Calculated properties

Calculations on the band of the O-H stretch of hydrogen-bonded OH bonded to Hf and Si (one mode per cell) at the reacting site before the step O-HfCl3* + O → O-HfOCl2* + Cl (earlier: HfCl4 binds at O-H and loses Cl as HCl) on α-cristobalite SiO2(101) with 4.9 single silanols per nm² (1.6 nm² cell) with rev-vdW-DF2 (remark: not checked against measurements) yield an IR intensity per cell from the dynamic dipole normal to the surface of 0.7 km/mol. With harmonic transition-state theory on r²SCAN+rVV10//rev-vdW-DF2, we obtain for the reaction Al(hfac)(CH3)* → Al(hfac)* + CH3* on Rh(100) (hfac: hexafluoroacetylacetonate) (remark: the same calculation in rev-vdW-DF2 missed its lab check on barriers) a log₁₀ of the forward rate constant kf (s⁻¹) at 200 °C of 5.7, a log₁₀ of the forward rate constant kf (s⁻¹) at 300 °C of 6.8, a log₁₀ of the forward rate constant kf (s⁻¹) at 400 °C of 7.5 and a log10 of the reverse rate constant in s⁻¹ at 300 °C, per site at unit coverages of 10.0. With r²SCAN with HSE06 band edges, we obtain for Pd on C's site in Si2CN4 [Aea2] (with chemical potentials relative to the elements of 0 eV for Pd and 0 eV for C) (remark: the host itself is unstable; the chemical potentials are unsure; not converged with the cell's size; an unsure finite-size correction; not checked against measurements) an energy of formation for net charge -3 with the electron chemical potential at the VBM of 17.06 eV. Calculations on a Zn atom (bonded to 5 O; 3.23 Å from the defect) at interstitial H (charge -1; as a hydroxyl; nearest metals Zn at 2.3 Å, Zn at 2.4 Å, Ga at 2.5 Å, Ga at 2.6 Å and Zn at 2.7 Å) in amorphous 2:3:1 indium-gallium-zinc oxide with HSE06 on r²SCAN geometries (remark: such values missed their lab check; a learned potential made the glass; metals trap two of the electrons, and in HSE06 such forms are almost never as stable as charge +1) yield a ⁶⁷Zn C_Q of -20.4 MHz. With PBEsol on HSE06 geometries, we obtain for technetium at the zirconium position (Tc_{Zr}) in monoclinic O2Zr [P2_1/c, no. 14] (charge -3, spin 1, about C1 symmetry, nucleus: O with 3 Zr at 2.06 to 2.14 Å, 3.06 Å from the atom with the most spin) (remark: this charge is never the stable one; the ground state is unsure) an isotropic hyperfine parameter a for ¹⁷O of -2.28 MHz, a uniaxial hyperfine constant b of the oxygen-17 nucleus (A∥ = a + 2b) of -0.62 MHz, an oxygen-17 quadrupole coupling constant (QCC) of 0.95 MHz and a N↑ − N↓ in the atom's Voronoi cell of 0.012 electrons. With r²SCAN+rVV10, we obtain for the band of the antisymmetric Hf-N stretch of N bonded to two C and Hf (mixed with the rock of CH3 bonded to N; one mode per cell) at the reacting site after the step N-H* + Hf(NMe2)4 → N-Hf(NMe2)3* + HNMe2 on β-Si3N4(10-10) covered with NH2 (4.5 nm⁻²) and NH (4.5 nm⁻²) (cell area 1.3 nm²) (remark: not checked against measurements; the product may have lower forms; less sure, as it couples to atoms that were held) an IR intensity per cell from the dynamic dipole normal to the surface of 0.0 km/mol. With RPBE//rev-vdW-DF2, we obtain for the rearrangement cyclo[C(CH3)N(CH3)SiHN(CH3)]* → SiHN(C(CH3)(NCH3))(CH3)* on Co (0001) (remark: DFT didn't follow the whole path) a reaction barrier measured from the adsorbed reactant of 0.25 eV. With PBEsol on HSE06 geometries, we obtain for a pair made of fluorine at the oxygen position and a silicon-on-hafnium antisite defect (F_{O}–Si_{Hf}) in hafnon (HfO4Si) (charge +2, spin 1/2, about C1 symmetry, nucleus: Si with 4 O at 1.57 to 1.67 Å, 1.67 Å from the atom with the most spin) (remark: the isotropic part lacks core polarization) a Fermi-contact hyperfine coupling a for silicon-29 of 24.2 MHz and an anisotropic ²⁹Si hyperfine constant b (A∥ = a + 2b) of -0.48 MHz. With r²SCAN, we obtain for an O atom (bonded to 2 Ga and 1 Zn; 2.77 Å from the defect) at an O vacancy with one H 2.4 Å away (charge -1; as H on metal; the missing O was bonded to 3 Ga; the metals nearest to the vacant site are Ga at 1.5 Å, Ga at 1.7 Å, Ga at 2.1 Å, Ga at 3.1 Å and Zn at 3.4 Å) in amorphous Ga-Zn oxide (Ga:Zn = 5:1) (remark: such values missed their lab check; a learned potential made the glass; metals trap two of the electrons) a ¹⁷O quadrupole coupling C_Q (eQV_zz/h) of 5.46 MHz and a η (EFG) of 0.45. With LAK with a full core hole on r²SCAN geometries, we obtain for an O atom (neighbours Ga at 1.80 Å (which has 3 O), Ga at 1.95 Å (5 O), Zn at 1.95 Å (4 O); 2.7 Å from the defect) at an O vacancy (charge +2; the missing O was bonded to 1 In, 1 Ga and 1 Zn; nearest metals Ga at 2.4 Å, Zn at 2.6 Å, In at 2.6 Å, Ga at 2.8 Å and Ga at 2.9 Å) in amorphous In-Ga-Zn oxide (In:Ga:Zn = 1:4:1) (1 eV broadening, energy scale calibrated to ZnO's measured peak) (remark: such values missed their lab check; a learned potential made the glass) a photon energy at which the O K-edge absorption cross section first reaches 0.25 Mb of 531.13 eV, a center of gravity of the O K-edge absorption from 528 to 548 eV of 538.65 eV, an energy position of peak 1 of 5 in the O K-edge X-ray absorption near-edge structure of 531.5 eV, an energy of the 2nd of 5 peaks in the O K-edge XANES of 533.1 eV, an O K-edge absorption peak energy (3rd of 5 peaks) of 535.2 eV and an O K-edge XAS peak position (4th of 5 peaks) of 539.0 eV. With RPBE, we obtain for P lattice diffusion in face-centred cubic Ir (remark: the same calculation in r2SCAN missed its lab check) an Em(P_Ir–V_Ir) of 1.40 eV. Calculations on the reaction SiCl4* → SiCl3* + Cl* on Si-terminated PtSi(011) (axes b < a < c) precovered with 10.1 Pt per nm² (1.58 nm² cell) with optB88-vdW//rev-vdW-DF2 (remark: the same calculation in rev-vdW-DF2 missed its lab check on clean surfaces' barriers; the surface itself rearranges; an adsorbed state may be short-lived) yield a reverse activation energy relative to the separately adsorbed products of 1.98 eV. Calculations on Sr on Hf's site next to Sr on Hf's site in HfO2 [Pca21] (charge -1, spin 1/2, about C1 symmetry, nucleus: O with 1 O at 2.06 Å and 4 Hf at 2.14 to 2.29 Å, 2.06 Å from the atom with the most spin) with HSE (remark: the electron may be partly the host's own) yield a ¹⁷O A-tensor eigenvalue of smallest magnitude of -27.5 MHz, a ¹⁷O HFC principal value Aii (second largest in magnitude) of -27.7 MHz, a principal component of A(¹⁷O) with the largest absolute value of -198 MHz and a core-polarization contribution to the ¹⁷O isotropic hyperfine coupling constant of 48.3 MHz. Calculations on Re interstitial in a-Ta50Si20N30 (seeded in the largest open-volume sites and relaxed, site-averaged) with r²SCAN (remark: a learned potential made the glass) yield an electrons lost by Re at the lowest-barrier hop's transition state (Bader analysis) of -0.64 e, a QTAIM atomic volume of Re at the saddle point of the hop with the smallest migration barrier of 19.5 Å^3, a local magnetic moment of Re at the transition state of the lowest-barrier jump of 0 Bohr magnetons and a nearest-neighbour distance of Re at the saddle point of the lowest-barrier hop of 2.25 Å. With r²SCAN-D4//ωB97X-D3(BJ), we obtain for the reactant complex (RC) for the ligand-exchange reaction SiH(OCH3)3 + AlH3 → SiH2(OCH3)2 + AlH2(CH3O) in the gas phase (2S+1 = 1) (remark: not checked against measurements) an enthalpy change from the free reactants at 298 K of -96.1 kJ/mol. With DD-RSH-CAM, we obtain for Ti on Li's site in ferroelectric LiTaO3 [R3c] (remark: less sure for a partly filled d or f shell; a charge may not be stable; this method missed its lab check) a (+1/0) donor level below the conduction band of 0.57 eV and a (0/−1) acceptor level below the conduction band of 0.45 eV. With r²SCAN, we obtain for an O atom (bonded to 3 In and 1 Ga; 3.89 Å from the defect) at interstitial H (charge +1; as a hydroxyl; nearest metals In at 2.5 Å, In at 2.7 Å, In at 2.9 Å, In at 3.0 Å and In at 3.1 Å) in indium gallium oxide (amorphous, 3 In per 1 Ga) (remark: not checked against measurements; a learned potential made the glass; without the cell's charged background, about 0.2 eV higher per unit of positive charge; with the core hole its sign may differ) an initial-state O 1s core-level binding energy shift relative to the O average in the defect-free film of 0.25 eV and an O 1s BE shift (initial state only, same atom, defective minus pristine) of 0.17 eV. Calculations on Mo on Al's site in alpha-Al2O3 [R-3c] (charge +2, spin 1/2, about C1 symmetry, nucleus: Al with 6 O at 1.80 to 2.06 Å, 2.89 Å from the atom with the most spin) with DD-PBE0 on HSE06 geometries yield an aluminum-27 nuclear quadrupole coupling eQV_zz/h of -3.34 MHz and a N↑ − N↓ in the atom's Voronoi cell of 0.004 electrons. Calculations on an O atom (bonded to 1 In, 1 Ga and 2 Zn; 3.69 Å from the defect) at interstitial H (charge +1; as a hydroxyl; nearest metals In at 2.7 Å, In at 2.8 Å, Zn at 2.9 Å, Zn at 2.9 Å and Ga at 3.1 Å) in amorphous In-Ga-Zn oxide (In:Ga:Zn = 1:1:2) with LAK on r²SCAN geometries (remark: such values missed their lab check; a learned potential made the glass) yield a ¹⁷O quadrupole coupling C_Q (eQV_zz/h) of 1.83 MHz. Calculations on a Ga atom (bonded to 4 O at 1.79 to 1.88 Å) in amorphous 1:3:2 indium-gallium-zinc oxide (undefected host, quenched structure no. 6) with HSE06 on r²SCAN geometries (remark: such values missed their lab check; a learned potential made the glass) yield a ⁷¹Ga NMR quadrupolar coupling parameter C_Q of 19.6 MHz. Calculations on Na-Ga co-doped wurtzite ZnO with 8.33% Na and 8.33% Ga on the cation sites (zero pressure, single Zn40Na4Ga4O48 SQS realization, uniform (no nucleation or domain walls) switching through the layered hexagonal structure) with r²SCAN+rVV10 yield a mean anion–cation relative displacement of 1.236 Å and a Z* of an anion averaged over its travel of -2.01 e. Calculations on the reaction SiH3(g) + H* → SiH4(g) (abstraction by a radical) at a surface Si atom that is rebonded to a step on H-covered Si(001)-2×1 with rebonded SB steps (4.73 nm² cell) with transition-state theory on r²SCAN+rVV10 (remark: this method missed its lab check on barriers; a barrierless path may exist; the surface has already gained unpaired spins) yield a log10 of the rate constant in s⁻¹ from the adsorbed state at 400 °C of 11.2 and a log10 of the rate constant in s⁻¹ from the adsorbed state at 600 °C of 12.1. Calculations on O trapped at a vacancy of Zr in ZrN [Fm-3m] (O next to 3 Zr and 4 N) with r²SCAN (remark: rough, from a coarse k-mesh) yield a relaxation volume of 5.8 Å^3. With PBEsol on rescaled r²SCAN geometries, we obtain for the Zn_Cu–Cl_Cu defect pair in Cu [Fm-3m, no. 225] (separated by 3.60 Å, their lattice sites by 3.57 Å, 4 host atoms adjacent to both, 108-site supercell) (remark: the same calculation in r2SCAN missed its lab check on indium's pairs in Cu and Ag) an E_bind (> 0 attractive, < 0 repulsive) of 0.002 eV. With BEEF-vdW on rev-vdW-DF2 geometries, we obtain for an ordered monolayer of the sulfonic acid C4H10O3S (R-SO3H → RSO3* + ½ H2, R = butyl) on adsorbate-free Ta(110) surface (coverage 5.21 molecules nm⁻², 2 per surface cell) (remark: not checked against measurements) an energy of reaction per attached molecule starting from the unfunctionalised substrate and the gas (negative if downhill) of -2.16 eV and a work function Φ of the uncoated substrate of 5.01 eV. With optB88-vdW//rev-vdW-DF2, we obtain for the reaction Pt(CH3)2(cod)(g) + (CH3)3CNH2(g) → Pt(s) + CH3C(CH2)NH2(g) + 11/2 C2H4(g) (cod: 1,5-cyclooctadiene) (remark: this method missed its lab check, putting depositions too far uphill) a ΔEel for the reaction of 3.48 eV, a ΔG_rxn (200 °C, each gas at 1 bar) of -0.64 eV, a ΔG_rxn (300 °C, each gas at 1 bar) of -1.41 eV and a ΔG_rxn (400 °C, each gas at 1 bar) of -2.18 eV. Calculations on an O atom (bonded to 3 In; to 4 In without the defect; 3.67 Å from the defect) at interstitial H (charge -1; as a hydroxyl; nearest metals Ga at 2.4 Å, In at 2.7 Å, In at 2.7 Å, In at 2.9 Å and In at 3.1 Å) in amorphous 4:1:1 indium-gallium-zinc oxide with HSE06 on r²SCAN geometries (remark: such values missed their lab check; a learned potential made the glass; metals trap two of the electrons, and in HSE06 such forms are almost never as stable as charge +1; includes a lasting rearrangement of the glass) yield a ¹⁷O quadrupole coupling C_Q (eQV_zz/h) of 3.67 MHz. Calculations on an O atom (bonded to 3 In and 1 Ga; to 2 In and 1 Ga without the defect; 3.37 Å from the defect) at an O vacancy with one H 3.7 Å away (charge -1; as H on metal; the missing O was bonded to 1 In, 1 Ga and 1 Zn; the metals nearest to the vacant site are In at 2.2 Å, In at 2.6 Å, Ga at 3.3 Å, Zn at 3.6 Å and Ga at 3.8 Å) in amorphous 2:1:1 indium-gallium-zinc oxide with r²SCAN (remark: such values missed their lab check; a learned potential made the glass; it may ionize in a larger cell; metals trap two of the electrons, and in HSE06 such forms are almost never as stable as charge +1; includes a lasting rearrangement of the glass) yield a ¹⁷O quadrupole coupling C_Q (eQV_zz/h) of -3.34 MHz and a η (EFG) of 0.75. Calculations on the 8-formula-unit perovskite SrZrO3 cell containing 1 Mg and 1 W in place of Zr atoms (lowest-energy configuration found, zero stress, SG P-1, pseudocubic a ≤ b ≤ c, single-domain, 0 K, strain held fixed) with LDA (remark: the same calculation in r2SCAN+rVV10 missed its lab check) yield a mean zero-frequency dielectric permittivity ε(0) of 38.3, a static εr (E ∥ a) of 41.8, a static relative permittivity along the b axis of 38.6 and a static dielectric constant along c of 34.3. Calculations on an ordered monolayer of the carboxylic acid C5H10O2 (R-COOH → RCOO* + ½ H2, R = butyl) on bare Ni(111) (5.5 molecules per nm², 2 per cell) with rev-vdW-DF2 (remark: this kind of calculation missed its lab check) yield a molecular layer thickness, taken as the vertical distance from the uncoated surface's top atom to the layer's top atom, H not counted of 7.3 Å. Calculations on a Ga atom (bonded to 4 O; 3.25 Å from the defect) at interstitial H (charge -1; as H on metal; nearest metals Ga at 1.5 Å, Ga at 3.0 Å, Ga at 3.0 Å, Ga at 3.2 Å and Ga at 3.3 Å) in indium gallium oxide (amorphous, 1 In per 5 Ga) with LAK on r²SCAN geometries (remark: such values missed their lab check; a learned potential made the glass; usually not the lowest form at this charge) yield a ⁷¹Ga NMR quadrupolar coupling parameter C_Q of 13.0 MHz. Calculations on a regular Al–O bond near the Al2O3/GaN(0001) interface (1.1 Å into the amorphous Al2O3 from interface 2, the N face, (000-1), of GaN against Al2O3, total charge 0, reaction: Al-O + H2 → Al-H + H-O) with r²SCAN (remark: one path at one site in one model; not checked against measurements) yield an EIS − E(site⁰) − E(H2, gas) of 0.76 eV, an ETS relative to neutral site + H2(g) of 2.51 eV and a relative energy of the final state (zero: separated neutral site and H2 gas molecule) of 2.19 eV.